Calculated properties

[SCAN+rVV10] Hf2TiCN (R3m): near-Fermi-level density of states (DOS, window half-width ≈ 0.2 eV) = 0.625 states/eV per atom